Task: estimate the r2SCAN meta-GGA result for Na4IrGe [I422].
Answer: resistivity at 300 K 7.6 μΩ cm

Task: estimate the GGA-PBEsol result for sudburyite (palladium antimonide) [P63/mmc, No. 194].
Answer: resistivity at 300 K 14.3 μΩ cm

Q: What does GGA-PBEsol give for tetragonal ZnAl [P4/nmm, No. 129]?
A: The resistivity at 300 K is 4.0 μΩ cm.

Q: What does GGA-PBEsol give for orthorhombic Re3Ru [Imm2, No. 44]?
A: The resistivity at 300 K is 14.4 μΩ cm.